Compound  Symmetry  Functional  Result
Sc₂PtCu  Fm3̄m, no. 225  DFT (r2SCAN)  ħω_p (intraband, unscreened) 5.40 eV; lowest plasmon frequency 12.88 eV; localized surface plasmon resonance quality factor −ε_1/ε_2 at 633 nm 0.56; solar absorptivity of the opaque material 40 %; fraction of daylight transmitted by a 10-nm-thick film 56 %; average interband dielectric loss factor ε″ over the 800–2500 nm band 31
Ta₂Pd₉Ga  P4/mmm, no. 123  DFT (r2SCAN)  ħω_p (intraband, unscreened) 2.54 eV; lowest principal unscreened plasma frequency 2.03 eV; lowest plasmon frequency 21.18 eV; solar absorptivity of the opaque material 41 %; fraction of daylight transmitted by a 10-nm-thick film 10 %; spectral extent of optical hyperbolicity 0.00 eV
Ca₂MgAg₃  P6₃/mmc, no. 194  DFT (r2SCAN)  ħω_p (intraband, unscreened) 4.80 eV; lowest principal unscreened plasma frequency 4.72 eV; lowest plasmon frequency 4.03 eV; spectral width of the transmission window above the plasmon 0.00 eV; localized surface plasmon resonance quality factor −ε_1/ε_2 at 633 nm 2.6; solar absorptivity of the opaque material 18 %
TaNbMn2  P4/mmm  DFT (r2SCAN)  ħω_p (intraband, unscreened) 4.88 eV; lowest plasmon frequency 22.07 eV; solar absorptivity of the opaque material 42 %; fraction of daylight transmitted by a 10-nm-thick film 9 %; spectral extent of optical hyperbolicity 0.00 eV; average interband dielectric loss factor ε″ over the 800–2500 nm band 13
VW₇  P4/mmm, no. 123  DFT (r2SCAN)  ħω_p (intraband, unscreened) 6.65 eV; lowest principal unscreened plasma frequency 6.55 eV; lowest plasmon frequency 10.42 eV; localized surface plasmon resonance quality factor −ε_1/ε_2 at 633 nm 0.04; solar absorptivity of the opaque material 38 %; fraction of daylight transmitted by a 10-nm-thick film 19 %
SrPdBi  P6̄m2, no. 187  r2SCAN+rVV10  ħω_p (intraband, unscreened) 4.58 eV; lowest principal unscreened plasma frequency 4.39 eV; lowest plasmon frequency 1.67 eV; spectral width of the transmission window above the plasmon 0.52 eV; solar absorptivity of the opaque material 47 %; fraction of daylight transmitted by a 10-nm-thick film 38 %
Ti₃Co₂Pt  P4/mmm, no. 123  DFT (r2SCAN)  ħω_p (intraband, unscreened) 4.07 eV; lowest principal unscreened plasma frequency 2.78 eV; lowest plasmon frequency 14.71 eV; solar absorptivity of the opaque material 46 %; fraction of daylight transmitted by a 10-nm-thick film 24 %; spectral extent of optical hyperbolicity 0.00 eV
PdZn₃Al₁₂  P4/mmm, no. 123  DFT (r2SCAN)  ħω_p (intraband, unscreened) 8.80 eV; lowest principal unscreened plasma frequency 7.55 eV; lowest plasmon frequency 15.88 eV; localized surface plasmon resonance quality factor −ε_1/ε_2 at 633 nm 0.98; solar absorptivity of the opaque material 13 %; fraction of daylight transmitted by a 10-nm-thick film 9 %